Task: estimate the LAK on r2SCAN geometries result for an O atom (bonded to 2 Ga and 1 Zn; 3.94 Å from the defect) at an O vacancy holding one H (charge -1; as H on metal; the missing O was bonded to 1 In and 2 Ga; nearest metals In at 1.7 Å, Ga at 1.9 Å, Ga at 1.9 Å, Ga at 3.2 Å and Ga at 3.6 Å) in In-Ga-Zn oxide (amorphous, 1:4:1 metal atomic ratio) (remark: such values missed their lab check; a learned potential made the glass; metals trap two of the electrons, and in HSE06 such forms are almost never as stable as charge +1; the sign means little, as η is near 1).
Answer: C_Q(¹⁷O) -4.59 MHz

Task: estimate the r2SCAN+rVV10 result for a zero-bias junction of w-Al$_{0.67}$Sc$_{0.33}$N(0001) with Ti-terminated TiN(111) on both sides (8 cation planes thick, ordered alloy with zigzag chains of the rarer cation, rock-salt TiN strained to fit the film, abrupt single-domain model, with W in place of the metal of the electrode's first plane at its top interface, polarized toward the top interface, at the interface that the polarization points away from) (remark: not checked against measurements; the electrode is strained by up to 5.6%; an electrode reconstructed).
Answer: areal density of contacts between scandium in the film and titanium in the electrode 14.5 per nm², minimum distance between Sc in the film and Ti in the electrode 2.69 Å and average Sc–Ti contact length (Sc in the film, Ti in the electrode) 3.18 Å